First-principles data

formula & symmetry & method & result \\
\hline
TiCrSi & Pnma & DFT (r2SCAN) & Ti 3d PDOS at E$_F$ (states/eV/Ti atom) 0.67; Cr 3d PDOS at E$_F$ (states/eV/Cr atom) 0.68; Si 3p PDOS at E$_F$ (states/eV/Si atom) 0.13 \\
Sr2Cu4Ge3Si & P-4m2 & DFT (r2SCAN) & Sr 4d PDOS at E$_F$ (states/eV/Sr atom) 0.35; Cu 3d PDOS at E$_F$ (states/eV/Cu atom) 0.14; Ge 4s PDOS at E$_F$ (states/eV/Ge atom) 0.050; Ge 4p PDOS at E$_F$ (states/eV/Ge atom) 0.51; Si 3p PDOS at E$_F$ (states/eV/Si atom) 0.40 \\
MoCrNi$_6$ & Fmmm & DFT (r2SCAN) & Mo 4d PDOS at E$_F$ (states/eV/Mo atom) 0.70; Cr 3d PDOS at E$_F$ (states/eV/Cr atom) 0.99; Ni 3d PDOS at E$_F$ (states/eV/Ni atom) 0.84 \\
Ni4Rh3Zn & I4/mmm & DFT (r2SCAN) & Ni 3d PDOS at E$_F$ (states/eV/Ni atom) 0.80; Rh 4d PDOS at E$_F$ (states/eV/Rh atom) 0.91; Zn 3d PDOS at E$_F$ (states/eV/Zn atom) 0.033 \\
LaCu$_3$P$_2$ & C2/m & DFT (r2SCAN) & La 5d PDOS at E$_F$ (states/eV/La atom) 0.27; La 4f PDOS at E$_F$ (states/eV/La atom) 0.053; Cu 3d PDOS at E$_F$ (states/eV/Cu atom) 0.041; P 3p PDOS at E$_F$ (states/eV/P atom) 0.11 \\
triclinic iridium ditelluride & P$\bar{1}$ & r2SCAN+rVV10 & Ir 5d PDOS at E$_F$ (states/eV/Ir atom) 0.23; Te 5s PDOS at E$_F$ (states/eV/Te atom) 0.010; Te 5p PDOS at E$_F$ (states/eV/Te atom) 0.29 \\
Sc4GaAsTe2 & P2/m & DFT (r2SCAN) & Te 5p PDOS at E$_F$ (states/eV/Te atom) 0.063 \\
BaCu$_3$Se$_3$ & Pm$\bar{3}$n & DFT (r2SCAN) & Ba 5d PDOS at E$_F$ (states/eV/Ba atom) 0.014; Cu 3d PDOS at E$_F$ (states/eV/Cu atom) 0.20; Se 4p PDOS at E$_F$ (states/eV/Se atom) 0.33 \\
NbNiRhIn & F$\bar{4}$3m & DFT (r2SCAN) & Nb 4d PDOS at E$_F$ (states/eV/Nb atom) 0.77; Ni 3d PDOS at E$_F$ (states/eV/Ni atom) 1.27; Rh 4d PDOS at E$_F$ (states/eV/Rh atom) 0.66; In 5s PDOS at E$_F$ (states/eV/In atom) 0.017; In 5p PDOS at E$_F$ (states/eV/In atom) 0.23 \\
Zr$_3$Mn$_8$Al & P3m1 & DFT (r2SCAN) & Zr 4d PDOS at E$_F$ (states/eV/Zr atom) 0.69; Mn 3d PDOS at E$_F$ (states/eV/Mn atom) 0.51; Al 3p PDOS at E$_F$ (states/eV/Al atom) 0.26 \\
CsAg$_2$ReBr$_8$ & P$\bar{1}$ & r2SCAN+rVV10 & Ag 4d PDOS at E$_F$ (states/eV/Ag atom) 0.34; Re 5d PDOS at E$_F$ (states/eV/Re atom) 0.73; Br 4p PDOS at E$_F$ (states/eV/Br atom) 0.34 \\
La$_4$In$_3$Sn & Pmm2 & DFT (r2SCAN) & La 5d PDOS at E$_F$ (states/eV/La atom) 0.84; La 4f PDOS at E$_F$ (states/eV/La atom) 0.057; In 5s PDOS at E$_F$ (states/eV/In atom) 0.009; In 5p PDOS at E$_F$ (states/eV/In atom) 0.32; Sn 5s PDOS at E$_F$ (states/eV/Sn atom) 0.006; Sn 5p PDOS at E$_F$ (states/eV/Sn atom) 0.11 \\
Ba4InBi4 & P42/nmc & r2SCAN+rVV10 & Ba 5d PDOS at E$_F$ (states/eV/Ba atom) 0.20; In 5s PDOS at E$_F$ (states/eV/In atom) 0.002; In 5p PDOS at E$_F$ (states/eV/In atom) 0.012; Bi 6s PDOS at E$_F$ (states/eV/Bi atom) 0.004; Bi 6p PDOS at E$_F$ (states/eV/Bi atom) 0.95 \\
SrCa$_2$Zn$_2$Si$_2$ & R$\bar{3}$m & r2SCAN+rVV10 & Sr 4d PDOS at E$_F$ (states/eV/Sr atom) 0.28; Ca 3d PDOS at E$_F$ (states/eV/Ca atom) 0.41; Zn 3d PDOS at E$_F$ (states/eV/Zn atom) 0.006; Si 3p PDOS at E$_F$ (states/eV/Si atom) 0.14 \\
ScPd$_3$Ga$_3$ & R$\bar{3}$ & DFT (r2SCAN) & Sc 3d PDOS at E$_F$ (states/eV/Sc atom) 0.48; Pd 4d PDOS at E$_F$ (states/eV/Pd atom) 0.14; Ga 4s PDOS at E$_F$ (states/eV/Ga atom) 0.035; Ga 4p PDOS at E$_F$ (states/eV/Ga atom) 0.25 \\
Mg14FeGa & Amm2 & DFT (r2SCAN) & Fe 3d PDOS at E$_F$ (states/eV/Fe atom) 0.86; Ga 4s PDOS at E$_F$ (states/eV/Ga atom) 0.083; Ga 4p PDOS at E$_F$ (states/eV/Ga atom) 0.38 \\
Nd$_3$Bi$_7$ & Immm & r2SCAN+rVV10 & Nd 5d PDOS at E$_F$ (states/eV/Nd atom) 0.40; Bi 6s PDOS at E$_F$ (states/eV/Bi atom) 0.034; Bi 6p PDOS at E$_F$ (states/eV/Bi atom) 0.53 \\
HfTi$_2$ & P$\bar{6}$2m & DFT (r2SCAN) & Hf 5d PDOS at E$_F$ (states/eV/Hf atom) 0.46; Ti 3d PDOS at E$_F$ (states/eV/Ti atom) 0.81 \\
Sr3Ag2Al7 & R-3m & DFT (r2SCAN) & Sr 4d PDOS at E$_F$ (states/eV/Sr atom) 0.47; Ag 4d PDOS at E$_F$ (states/eV/Ag atom) 0.050; Al 3p PDOS at E$_F$ (states/eV/Al atom) 0.37 \\
Sr$_6$MgCu$_2$ & Immm & DFT (r2SCAN) & Sr 4d PDOS at E$_F$ (states/eV/Sr atom) 0.92; Cu 3d PDOS at E$_F$ (states/eV/Cu atom) 0.048 \\
La$_5$Bi$_2$Sb$_2$ & Cmce & r2SCAN+rVV10 & La 5d PDOS at E$_F$ (states/eV/La atom) 1.29; La 4f PDOS at E$_F$ (states/eV/La atom) 0.10; Bi 6s PDOS at E$_F$ (states/eV/Bi atom) 0.008; Bi 6p PDOS at E$_F$ (states/eV/Bi atom) 0.11; Sb 5s PDOS at E$_F$ (states/eV/Sb atom) 0.010; Sb 5p PDOS at E$_F$ (states/eV/Sb atom) 0.12 \\
Ba$_2$Au$_5$Zn$_5$ & Amm2 & DFT (r2SCAN) & Ba 5d PDOS at E$_F$ (states/eV/Ba atom) 0.83; Au 5d PDOS at E$_F$ (states/eV/Au atom) 0.057; Zn 3d PDOS at E$_F$ (states/eV/Zn atom) 0.007 \\
SrY$_5$In$_3$ & P6$_3$/mcm & DFT (r2SCAN) & Sr 4d PDOS at E$_F$ (states/eV/Sr atom) 0.21; Y 4d PDOS at E$_F$ (states/eV/Y atom) 0.61; In 5s PDOS at E$_F$ (states/eV/In atom) 0.006; In 5p PDOS at E$_F$ (states/eV/In atom) 0.15 \\
Pd$_2$RhSe$_4$ & P$\bar{1}$ & DFT (r2SCAN) & Pd 4d PDOS at E$_F$ (states/eV/Pd atom) 0.47; Rh 4d PDOS at E$_F$ (states/eV/Rh atom) 0.52; Se 4p PDOS at E$_F$ (states/eV/Se atom) 0.44 \\